Crystal & Symmetry & Case & Functional & Remark & Result \\
\hline
tin sulfide (SnS) & P2$_{1}$2$_{1}$2$_{1}$, no. 19 & (100) surface plane, terminated by Sn over Sn and S & r²SCAN+rVV10 & - & tensile surface stress averaged over directions 0.0 N/m \\
W0.75Rh0.25O2 & P42/mnm & random alloy & r²SCAN+U & - & mixing energy -77.0 meV/atom; interaction parameter -1.232 eV per shared site; net spin moment 0.42 μB/atom; density 9.55 g/cm³; volume above Vegard's law -0.1 % \\
Ni-Cu compound NiCu$_{3}$ & Pmmm, no. 47 & (001) surface plane, terminated by Cu over Ni & DFT (r2SCAN) & - & work function 4.66 eV \\
ordered CdSn$_{0.5}$Ge$_{0.5}$P$_{2}$ & I$\bar{4}$, no. 82 & (001) surface plane, terminated by half a plane of P over CdGe and, on the other side, terminated by half a plane of P over CdSn & DFT (r2SCAN) & - & mean surface energy 0.78 J/m²; filled surface states above valence top 0.15 eV; mean tensile surface stress averaged over directions 1.1 N/m \\
strontium gallium tantalum oxide (SrGaTaO$_{5}$) & C2/c, no. 15 & $\mathrm{Ga_{Ta}}$ defect & r²SCAN with HSE06 band edges & - & zero phonon line (electron capture at charge -1) 3.41 eV; relaxation energy (electron capture at charge -1) 1.30 eV; mean phonon energy (electron capture at charge -1) 53 meV; lower bound on the Huang Rhys factor (electron capture at charge -1) 24.4; classical barrier to nonradiative capture (electron capture at charge -1) 0.85 eV; emission peak if radiative (electron capture at charge -1) 2.11 eV \\
BaAg2Te2 & Pnma & (210) surface, ending in 2 Ag over Ba & r²SCAN+rVV10 & - & surface energy 0.55 J/m² \\
ZnInGaTeSe3 & P1 & (001) surface, ending in half a plane of Ga over Te, from the bulk band edges & r²SCAN+rVV10 & - & ionization energy 5.59 eV \\
cubic double perovskite NaBa$_{2}$OsO$_{6}$ & - & - & DFT (r2SCAN) & - & formation energy -2.21 eV per atom \\
potassium hafnium hydride (K$_{2}$HfH$_{6}$) & P$\bar{6}$2m, no. 189 & $\mathrm{V_{Hf}}$ defect, μ$_{i}$ fixed by the host's decomposition phases & r²SCAN with HSE06 band edges & - & formation energy with Fermi level at valence band top (charge +4) 0.08 eV; formation energy with Fermi level at valence band top (charge +3) 0.44 eV; formation energy with Fermi level at valence band top (charge +2) 0.17 eV; formation energy with Fermi level at valence band top (charge +1) 2.81 eV; formation energy with Fermi level at valence band top (charge 0) 4.61 eV; formation energy with Fermi level at valence band top (charge -2) 12.28 eV \\
NiAl3 & Pnma & (010) surface, ending in Al over NiAl & DFT (r2SCAN) & - & outer atoms move out from slab middle (Al) -0.19 Å \\
barium gold sulfide (BaAu$_{2}$S$_{2}$) & I4$_{1}$/amd, no. 141 & (001) surface plane, terminated by half a plane of BaS$_{2}$ over 2 Au, from the bulk band edges & r²SCAN+rVV10 & - & ionization energy 4.79 eV \\
rhombohedral YOF & - & Fe interstitial migration, q = +1, unpaired electrons: 3 & RPA+ on HSE06's orbitals & this method missed its lab check & migration barrier (within the (0 0 1) plane) 2.61 eV \\
ordered Ba$_{0.5}$Ca$_{0.5}$Te$_{2}$ & P4/nbm, no. 125 & $\mathrm{Se_{Te}}$ defect & r²SCAN+rVV10 with HSE06 band edges & - & transition level above valence band (0/-1) 0.72 eV; transition level below conduction band (0/-1) 0.13 eV \\
SrZnPF & P4/nmm, no. 129 & (100) surface plane, terminated by SrZnPF over SrZnPF, from the bulk band edges & hybrid DFT (HSE06) & - & electron affinity 2.36 eV \\
half-Heusler MgPdSb & F$\bar{4}$3m, no. 216 & (111) surface plane, terminated by Sb over Pd & DFT (r2SCAN) & - & work function 4.85 eV \\
ordered Cd$_{0.5}$Zn$_{0.5}$GeP$_{2}$ & I$\bar{4}$, no. 82 & (110) surface plane, terminated by CdGeP$_{2}$ over P, from the bulk band edges & hybrid DFT (HSE06) & - & ionization energy 5.59 eV \\